First-principles data

When a neutral vanadium antisite on the Zr site (site 2 of 2) in Hf3Zr4VN8 (space group R-3m, No. 166) (32-atom supercell) is calculated with hybrid DFT (HSE06), the net spin moment of the cell is 6.641 μB and the largest spin moment on one atom is 2.212 μB.

When the point defect Co_Te (site 2 of 5) in Ga7Te10 (space group R32, No. 155) (substituted fraction x = 1/20) is calculated with DFT (r2SCAN), the net spin moment of the cell is 1 μB and the largest spin moment on one atom is 1.264 μB.

We ran DFT-LDA on the point defect Sn_S in β-CuCNS (space group P6_3mc, No. 186) (substituted fraction x = 1/8) (remark: doubtful) and found that its net spin moment of the cell is 0.033 μB.

When the point defect Te_I (next to 1 Ca and 2 Sr) in SrCaI4 (space group P2/m, No. 10) (substituted fraction x = 1/16) is calculated with PBEsol+D3, the net spin moment of the cell is 1 μB and the largest spin moment on one atom is 0.316 μB.

When a neutral Na vacancy (site 2 of 2) in Na2ZnO2 (space group P21/c) (40-atom cell) is calculated with DFT-LDA (remark: doubtful: the moment doesn't fit the electron count, so bands are partly filled on this k-mesh), the net spin moment of the cell is 0.645 μB and the largest spin moment on one atom is 0.070 μB.

When the point defect V_Li^{0} (site 2 of 3) in Li3BiO4 (space group P2/c, No. 13) (32-atom supercell) is calculated with vdW-DF-cx, the net spin moment of the cell is 1 μB and the largest spin moment on one atom is 0.177 μB.

We ran HSE03 on the point defect Mg_Ta in beta-TaNO (substituted fraction x = 1/8) and found that its net spin moment of the cell is 1 μB and its largest spin moment on one atom is 0.340 μB.

We ran r²SCANh on the point defect Ag_Zn (site 3 of 4) in BeZn4S3Te2 (space group R3m, No. 160) (25% Ag-doped) (remark: doubtful: a missing or small moment may come from starting with too little spin, or none) and found that its net spin moment of the cell is 0.000 μB and its largest spin moment on one atom is 0.000 μB.